Calculated properties

1. langasite-type Ga2Ba3Ge4O14: r²SCAN εs 10.2